Calculated properties

Q: What does GGA-PBE give for Mg<sub>3</sub>Au (space group P6<sub>3</sub>/mmc) (biaxially strained by -0.8% in the (0001) plane)?
A: The N(E) within ~0.4 eV of E<sub>F</sub> is 0.301 states/eV per atom.

Task: estimate the GGA-PBEsol result for a substitutional Al impurity at the Sn site (AlSn) in antifluorite Mg<sub>2</sub>Sn (space group Fm-3m) (sublattice concentration 1/8).
Answer: N(E) within ~0.4 eV of E<sub>F</sub> 0.181 states/eV per atom

Task: estimate the LDA result for a neutral vacant Si site (VSi) (next to 6 Co, 1 Ni and 6 Si) in Co<sub>3</sub>NiSi<sub>4</sub> (space group R3) (32-atom supercell).
Answer: N(E) within ~0.4 eV of E<sub>F</sub> 0.354 states/eV per atom

Task: estimate the r²SCAN result for Fe substituting for Co in CoNiGe2 (space group Pmc21) (under +2% of biaxial strain in the (100) plane (on the ordered crystal's own axes), 25% Fe).
Answer: N(E) within ~0.4 eV of E<sub>F</sub> 0.395 states/eV per atom, electron spin polarization in an energy window around E<sub>F</sub> -21.47 %, net spin magnetization integrated over the cell 2.995 μB and maximum local spin moment 1.665 μB

Task: estimate the GGA-PBEsol result for the neutral Li interstitial (Li<sub>i</sub>) in AuNiO<sub>2</sub> (space group P6<sub>3</sub>/mmc) (32-atom supercell).
Answer: N(E) within ~0.4 eV of E<sub>F</sub> 0.517 states/eV per atom, electron spin polarization in an energy window around E<sub>F</sub> 53.59 %, net spin magnetization integrated over the cell 7.648 μB and maximum local spin moment 0.894 μB

Q: What does AM05 give for a neutral B vacancy in ThB6 (space group Pm-3m) (28-atom cell)?
A: The N(E) within ~0.4 eV of E<sub>F</sub> is 0.186 states/eV per atom.

Task: estimate the WC result for a substitutional Ni impurity at the Cu site (NiCu) in Li<sub>2</sub>CuSn (space group F-43m) (dopant: Ni, 25%) (remark: doubtful).
Answer: N(E) within ~0.4 eV of E<sub>F</sub> 0.344 states/eV per atom

Task: estimate the PBE+D3(BJ) result for arsenic substituting for selenium (next to 2 Pt and 1 V) in VPtSe₂Te₂ (space group Pm) (substitution level 1/8).
Answer: N(E) within ~0.4 eV of E<sub>F</sub> 0.466 states/eV per atom, electron spin polarization in an energy window around E<sub>F</sub> 42.74 %, net spin magnetization integrated over the cell 3.745 μB and maximum local spin moment 1.050 μB

Task: estimate the optB88-vdW result for a neutral N interstitial in rock-salt NbC (space group Fm-3m) (54-atom cell).
Answer: N(E) within ~0.4 eV of E<sub>F</sub> 0.360 states/eV per atom

Task: estimate the r²SCAN result for a substitutional Bi impurity at the Se site (BiSe) (site 3 of 4) in Hf<sub>2</sub>ZrTiSe<sub>8</sub> (space group P-3m1) (dopant: Bi, 12.5%).
Answer: N(E) within ~0.4 eV of E<sub>F</sub> 0.239 states/eV per atom

Q: What does revPBE give for Sn₂Mn₆YGe₄ (space group P-6m2)?
A: The N(E) within ~0.4 eV of E<sub>F</sub> is 0.534 states/eV per atom, the electron spin polarization in an energy window around E<sub>F</sub> is -2.36 % and the maximum local spin moment is 2.230 μB.

Task: estimate the LAK result for a neutral Rh interstitial in Rh (space group Fm-3m) (27-atom cell).
Answer: N(E) within ~0.4 eV of E<sub>F</sub> 1.229 states/eV per atom

Q: What does r²SCAN give for a neutral vacant vanadium site (Va<sub>V</sub>) in Ti<sub>2</sub>VPt (space group Fm-3m) (32-atom supercell) (remark: doubtful)?
A: The N(E) within ~0.4 eV of E<sub>F</sub> is 0.767 states/eV per atom, the electron spin polarization in an energy window around E<sub>F</sub> is -55.47 %, the net spin magnetization integrated over the cell is 6.649 μB and the maximum local spin moment is 2.159 μB.

Task: estimate the LDA result for a neutral vacant N site (VN) in MoN (space group P6<sub>3</sub>/mmc) (32-atom supercell).
Answer: N(E) within ~0.4 eV of E<sub>F</sub> 0.419 states/eV per atom

Q: What does LDA give for a neutral Ag self-interstitial (Ag<sub>i</sub>) in Ag<sub>3</sub>AsS<sub>4</sub> (space group P-43m) (32-atom supercell)?
A: The N(E) within ~0.4 eV of E<sub>F</sub> is 0.136 states/eV per atom.

Q: What does WC give for CaCu5-type LaCu<sub>5</sub> (space group P6/mmm)?
A: The N(E) within ~0.4 eV of E<sub>F</sub> is 0.624 states/eV per atom.